{"compound": "electron-induced heterolytic cleavage SiH2BrI → SiH2Br⁺ + I⁻ in the gas phase", "method": "CCSD(T)//ωB97X-D3(BJ)", "remark": "not checked against measurements", "reaction threshold energy from thermochemistry at 0 K [eV]": 7.90}
{"compound": "Al", "space_group": "Fm-3m", "system": "Cu-S complex (substitutional Cu and off-center substitutional S on two Al sites), 4.10 Å pair in a 108-site cell, parent sites 4.88 Å apart, 2 host atoms common to both first shells, S–Al coordination number 3", "method": "r²SCAN", "change in total relaxation volume on association of the two defects [Å3]": 0.9, "largest shift in position of any host atom [angstrom]": 0.14, "QTAIM atomic charge q(Cu) [e]": -0.89, "nearest Cu–Al separation [angstrom]": 2.67, "offset Δr(Cu) from the lattice site [angstrom]": 0.09, "QTAIM atomic charge q(S) [e]": -1.80}
{"compound": "gas-phase dissociative ionization e⁻ + TaCl2(NMe2) → TaCl(NMe2) + Cl⁺ + 2 e⁻", "method": "B2GP-PLYP-D3(BJ)//ωB97X-D3(BJ)", "remark": "not checked against measurements; a ground state's spin is unsure", "reaction threshold energy from thermochemistry at 0 K [eV]": 17.81}
{"compound": "zinc blende SiC", "system": "Ta(C) defect, defect charge +3, off-center Ta resembling an interstitial next to a vacancy, scattering by free carriers excluded, 1e20 defects per cm³", "method": "r2SCAN + T-matrix and Boltzmann transport", "remark": "this method missed its lab check on dopants that give free carriers; the defect's scattering is probably a little low; may not be converged in the phonon mesh", "phonon thermal conductivity degradation (T = 300 K) [%]": 77, "increase in thermal resistivity at 300 K [m K/kW]": 6.7}
{"compound": "quartz (SiO2)", "space_group": "P3221", "system": "B(Si)-F(O) associate, charge -1, spin 1/2, about C1 symmetry, nucleus: Si with 3 O at 1.65 Å, with the most spin", "method": "HSE06", "remark": "this charge is never the stable one", "net unpaired spin inside the atomic Voronoi polyhedron [electrons]": 0.632, "Ns↑ − Ns↓ in the atom's PAW sphere [electrons]": 0.164, "atomic p spin population ρp (PAW sphere) [electrons]": 0.158, "d contribution to the site's PAW-sphere spin magnetisation [electrons]": 0.013}
{"compound": "2H-WS2", "space_group": "P63/mmc", "system": "Gd on W's site, with the pure elements as reservoirs", "method": "HSE06", "remark": "a hybrid suits this metal reservoir poorly; the guest's 4f shell is frozen; not checked against measurements", "formation energy E_f of the defect with charge -2 for a Fermi level at the top of the valence band [eV]": 2.30, "formation energy E_f of the defect with charge -3 for a Fermi level at the top of the valence band [eV]": 3.86}
{"compound": "InGaZnO4 (amorphous, low density, 4.75 g/cm³)", "system": "O atom (bonded to 1 In and 2 Ga; 3.60 Å from the defect) at an O vacancy (charge 0; the missing O was bonded to 1 In, 1 Ga and 1 Zn; nearest metals In at 1.6 Å, Ga at 1.7 Å, Zn at 1.8 Å, In at 3.7 Å and Zn at 4.0 Å)", "method": "HSE06 on r2SCAN geometries", "remark": "such values missed their lab check; a learned potential made the glass", "electric quadrupole coupling constant C_Q of the O-17 nucleus [MHz]": 4.13}
{"compound": "amorphous HfO2 with 6.7 OH per nm²", "system": "reaction O-[C3H9Si]* + Hf(OtBu)4 → O-Hf(OtBu)3* + [C3H9Si]OtBu (Hf(OtBu)4 = tetrakis(tert-butoxo)hafnium) at a full inhibitor layer of (dimethylamino)trimethylsilane (bound by SiMe3(NMe2) + H* → SiC3H9* + C2H7N; 2.5 per nm²), 1.19 nm² cell", "method": "r2SCAN+rVV10", "remark": "one patch of a glass that a learned potential made", "reacting Si-O distance at the transition state (shorter of two) [angstrom]": 1.78, "longer reacting Si-O distance at the transition state [angstrom]": 2.31, "reacting Hf-O distance at the transition state (shorter of two) [angstrom]": 2.08, "longer reacting Hf-O distance at the transition state [angstrom]": 2.36}